DFT results

The etch step Cl2(g) → Cl (on 1 O) + Cl (on 1 Ti) (Cl2 breaking its Cl-Cl bond) on uncovered (110) surface of TiO₂ in the rutile structure (A = 1.15 nm² per surface cell) was studied in transition-state theory on ωB97M-V//r2SCAN+rVV10 (remark: not checked against measurements; sensitive to the slab's thickness), where its log10 of the rate of crossing the barrier in s⁻¹ (from the gas at 1 Torr, per free site, 25 °C) equals -9.1, its log10 of the rate of crossing the barrier in s⁻¹ (from the gas at 1 Torr, per free site, 250 °C) equals -4.4, its log10 of the rate of crossing the barrier in s⁻¹ (from the gas at 1 Torr, per free site, 600 °C) equals -1.8, its log10 of the rate constant of crossing the barrier in s⁻¹ (from the adsorbed state, 25 °C) equals -8.3, its log10 of the rate constant of crossing the barrier in s⁻¹ (from the adsorbed state, 250 °C) equals 0.2 and its log10 of the rate constant of crossing the barrier in s⁻¹ (from the adsorbed state, 600 °C) equals 4.8.
The initial uptake of bis(ethylcyclopentadienyl)ruthenium after the inhibitor 3-hexyne (100 Pa; a layer with a one-molecule gap in each cell wherever it stays) on bare Ru(0001) versus hydroxylated monoclinic ZrO2(-111), with 4.5 bridging OH per nm² (precursor at 10 Pa) was studied in transition-state theory on optB88-vdW//r2SCAN+rVV10 (no better than guessing on published processes) (remark: r2SCAN+rVV10 missed its lab check on sticking probabilities; first steps on ideal surfaces, not a film's selectivity; this approach missed its lab check on selectivity; uptake on Ru(0001) is rough; uptake on ZrO2 is rough), where its log10 of the uptake rate on Ru(0001) over that on ZrO2 (150 °C) equals 7.2, its log10 of the uptake rate on Ru(0001) over that on ZrO2 (250 °C) equals 5.8 and its log10 of the uptake rate on Ru(0001) over that on ZrO2 (350 °C) equals 5.0.
substitutional F on the O site in amorphous In-Zn-O (In:Zn = 1:2) (at an O site originally bonded to Zn at 1.93 Å, Zn at 2.07 Å, Zn at 2.07 Å, Zn at 2.15 Å, Zn at 2.16 Å) was studied in HSE06 (relaxed in HSE06) (remark: a learned potential made the glass; not checked against measurements; one site in one model), where its reaction energy of filling the O vacancy (negative if favourable) (from ½F2, charge 0 when empty and +1 when filled, Fermi level at the conduction band minimum) equals -4.36 eV and its reaction energy of filling the O vacancy (negative if favourable) (from ½F2, charge +2 when empty and +1 when filled, Fermi level at the conduction band minimum) equals -2.98 eV.
zinc-blende SiC (3C, F-43m) with 3.12% N substitution on the Si sublattice (1.5×10²¹ dopants/cm³) (periodically repeated neutral impurity with 3m point symmetry, at the pure host's r2SCAN lattice constants, SOC not included) was studied in TASK on r2SCAN geometries (remark: not checked against measurements), where its magnetic moment per dopant equals 1 μB, its magnetic moment on N equals 0.24 μB and its magnetic moment on N's neighbors equals 0.28 μB.
MoO2Cl2 adsorbed on a full inhibitor layer of CF3COOH (bound by CF3COOH + NH2* → C2O2F3* + NH3; 3.4 per nm²) on a-Si₃N₄ with an areal density of 4.3 per nm² for NH₂ and 4.3 per nm² for NH (slab cell with a surface area of 1.16 nm²) was studied in transition-state theory on optB88-vdW//r2SCAN+rVV10 (remark: not checked against measurements; one patch of a glass that a learned potential made; the slab has a lower form; with estimated vibrations), where its Arrhenius activation energy of molecular desorption (400 °C) equals 0.81 eV, its log10 of the rate constant of molecular desorption in s⁻¹ (250 °C) equals 9.9, its log10 of the rate constant of molecular desorption in s⁻¹ (400 °C) equals 11.7 and its log10 of the rate constant of molecular desorption in s⁻¹ (550 °C) equals 12.8.
Within r2SCAN+rVV10, a regular Si-O bond near the interface of Al2O3 on Si(001) (0.0 Å into the Si from interface 1, the upper (001) face of Si against Al2O3, total charge 0, reaction: Si-O + H2O → Si-OH + H-O) (remark: one path at one site in one model; the bonds that change differ from those named; not checked against measurements) is found to have an energy of the initial state relative to the neutral site alone and H2O in the gas of -0.50 eV, an energy of the transition state relative to the neutral site alone and H2O in the gas of 1.63 eV and an energy of the final state relative to the neutral site alone and H2O in the gas of 0.77 eV.
An In atom (neighbours O at 2.05, 2.13, 2.15, 2.17 and 2.23 Å; nearest metal Ga at 2.89 Å; 2.36 Å from the defect) at an O vacancy (charge +1; the missing O was bonded to 3 In and 1 Ga; nearest metals Ga at 1.8 Å, In at 2.4 Å, In at 2.4 Å, In at 2.5 Å and Ga at 3.6 Å) in a-InGaZnO (In:Ga:Zn = 2:1:2) was studied in LAK on r2SCAN geometries (remark: a learned potential made the glass; this form is never the stable one in HSE06), where its net s spin on the atom (in its PAW sphere) equals 0.001 electrons, its net p spin on the atom (in its PAW sphere) equals -0.001 electrons and its net d spin on the atom (in its PAW sphere) equals 0.003 electrons.
A Ga atom (bonded to 4 O at 1.81 to 1.89 Å) in amorphous In-Ga-Zn oxide (In:Ga:Zn = 1:1:2) (defect-free, quenched sample 4) was studied in HSE06 on r2SCAN geometries (remark: such values missed their lab check; a learned potential made the glass), where its quadrupole coupling C_Q of ⁷¹Ga equals 21.2 MHz.
Within ωB97X-D3(BJ), the product complex of the gas-phase reaction Hf(CH3)2Cp2 + Si(OH)2(OSiH3)2 → Hf(OSi(OH)(OSiH3)2)(CH3)2Cp + CpH (singlet; second reactant: a molecular model of a geminal silanol; surface modeled: silica) is found to have an entropy at 298 K and 1 bar relative to the separated reactants of -169.5 J/(mol K) and a total Hirshfeld charge on the first reactant's atoms of 0.28 e.
the gas-phase dissociation ZnH(OEt)⁺ → Zn(OEt) + H⁺ was studied in ωB97M-V//ωB97X-D3(BJ) (remark: not checked against measurements), where its dissociation energy at 0 K equals 7.85 eV.
gaseous SiF3(SH) (name: trifluoro(sulfanyl)silane) was studied in PBE0-D3(BJ)//ωB97X-D3(BJ) (remark: not checked against measurements), where its vertical ionization energy equals 11.09 eV, its adiabatic ionization energy equals 10.57 eV, its adiabatic electron affinity (the anion is in loosely held pieces) equals 0.11 eV and its anion vertical detachment energy (the anion is in loosely held pieces) equals 3.23 eV.
H2O adsorbed on a full inhibitor layer of (dimethylamino)trimethylsilane (bound by SiMe3(NMe2) + H* → SiC3H9* + C2H7N; 2.5 per nm²) on amorphous HfO₂ with 6.7 OH/nm² (slab cell with a surface area of 1.19 nm²) was studied in r2SCAN+rVV10 (remark: this method missed its lab check on layers' densities and losses; one patch of a glass that a learned potential made), where its molecular adsorption energy (negative if bound) equals -1.02 eV.
Within ωB97M-V//ωB97X-D3(BJ), the gas-phase reaction MoO2Br2 + Si(OH)(OSiH3)3 → MoO2(OSi(OSiH3)3)Br + HBr (second reactant: a molecular model of a lone silanol; surface modeled: silica) (remark: not checked against measurements) is found to have an activation enthalpy at 298 K (from separated reactants, singlet path) of 29.1 kJ/mol.
Within RPBE//rev-vdW-DF2, CH₃O adsorbed on Rh(211) (lateral cell area: 1.07 nm²) (remark: the surface itself rearranges; may be far too high, as forms that rebuild the surface were set aside) is found to have a mean formation energy per adsorbate (14.1 per nm², against CH4(g), H2O(g) and H2(g)) of 2.81 eV.
Rhodium on the silicon site in sinoite (disilicon dinitride oxide) was studied in DD-RSH-CAM, where its distance from the Rh atom to its nearest neighbour, O (charge -4) equals 2.08 Å and its displacement of the Rh atom from the lattice site (charge -4) equals 0.75 Å.
Within transition-state theory on RPBE//r2SCAN+rVV10, the etch step *Ti + *OH + HCl(g) → *Ti-Cl + H2O(g) (HCl turning OH into H2O) on TiN(111), with a full layer of O in the places of the next N, and H on one O in three (A = 0.93 nm² per surface cell) (remark: not checked against measurements; a lower path may exist; a structure isn't fully relaxed; a surface atom is also pulled from its site; the products lie above the transition state) is found to have a log10 of the rate of crossing the barrier in s⁻¹ (from the gas at 1 Torr, per free site, 25 °C) of -32.8, a log10 of the rate of crossing the barrier in s⁻¹ (from the gas at 1 Torr, per free site, 250 °C) of -17.4, a log10 of the rate of crossing the barrier in s⁻¹ (from the gas at 1 Torr, per free site, 600 °C) of -9.2, a log10 of the rate constant of crossing the barrier in s⁻¹ (from the adsorbed state, 25 °C) of -25.6 and a log10 of the rate constant of crossing the barrier in s⁻¹ (from the adsorbed state, 250 °C) of -9.1.
Within ωB97M-V//ωB97X-D3(BJ), gaseous MnCp2 (name: bis(cyclopentadienyl)manganese) (remark: far from the other functionals; may be wrong, to judge by measurements; a ground state's spin is unsure) is found to have a vertical ionization energy of 6.27 eV.
A surface W atom (bonded to H and 10 W, and to Si of the adsorbate; level with the adsorbate-free surface's top heavy atom; one of 2 alike) beside reacted SiH3(NiPr2) (split into C6H16NSi (on W) and H (on W)) on bare W(110) (coverage 0.88 per nm²) was studied in PBEsol ΔSCF on r2SCAN+rVV10 geometries (remark: its lab check passed, but had no case like this; other products may be lower), where its core-level W 4f7/2 binding energy (from the Fermi level, calibrated to one measured line) equals 31.07 eV and its core-level W 4f7/2 binding-energy shift (relative to the substrate's own line) equals -0.33 eV.
An O atom (neighbours Ga at 1.81 Å (which has 4 O), Zn at 1.94 Å (5 O), Zn at 2.10 Å (4 O); 3.42 Å from the defect) at interstitial H (charge -1; as H on metal; nearest metals Zn at 1.8 Å, In at 1.9 Å, Zn at 2.8 Å, Ga at 3.0 Å and Zn at 3.2 Å) in amorphous In-Ga-Zn oxide (In:Ga:Zn = 1:2:1) was studied in r2SCAN ΔSCF (remark: not checked against measurements; a learned potential made the glass; usually not the lowest form at this charge; includes a lasting rearrangement of the glass; without the cell's charged background, about 0.2 eV higher per unit of positive charge), where its core-level O 1s binding-energy shift (relative to its element's mean in the defect-free film) equals -0.83 eV.
Within HSE06+rVV10 on r2SCAN+rVV10 geometries, single Co adatom on a free-standing pristine 1T-HfSe₂ monolayer (remark: not checked against measurements; assumes that the spin changes freely) is found to have a barrier to pass through the sheet from where it lands of 2.01 eV and a barrier to pass through the sheet from its deepest site of 1.99 eV.
Within HSE06 + Boltzmann transport with a constant mean free path, hexagonal titanium arsenide (#194) (r2SCAN-relaxed structure) (remark: not checked against measurements) is found to have a transverse orbital magnetoresistance Δρ/ρ (averaged over three axes, with field times mean free path at 100 T nm) of 3.0 %, a transverse orbital magnetoresistance Δρ/ρ (averaged over three axes, with field times mean free path at 1000 T nm) of 68 %, a longitudinal orbital magnetoresistance Δρ/ρ (averaged over three axes, with field times mean free path at 100 T nm) of 1.6 % and a longitudinal orbital magnetoresistance Δρ/ρ (averaged over three axes, with field times mean free path at 1000 T nm) of 23 %.
tetragonal (P42/nmc) ZrO2 with La on 6.25% of the cation sites and compensating vacancies on 1.56% of the O sites (clamped to the polar phase's (001) plane at -1% biaxial strain, in its own lowest orientation, one quasi-random Zr30La2O63 cell) was studied in PBEsol (remark: not checked against measurements), where its mean optical permittivity equals 5.51.
non-polar orthorhombic HfO₂ (space group Pbcn) doped with 6.25 cat.% Cd and charge-balanced by oxygen vacancies on 3.12% of oxygen sites (σ = 0, single SQS configuration, Hf₃₀Cd₂O₆₂) was studied in HSE06 on r2SCAN+rVV10 geometries (remark: not checked against measurements), where its highest filled level relative to the polar Pca21 phase's (aligned at the anions) equals -0.14 eV and its lowest empty level relative to the polar Pca21 phase's (aligned at the anions) equals -0.27 eV.
C15 Al₂Ca was studied in PBEsol (remark: not checked against measurements), where its Fermi surface area summed over both spins equals 26.9 Å⁻², its mean Fermi velocity equals 8.01 ×10⁵ m/s and its density of states at the Fermi level equals 0.449 states/(eV atom).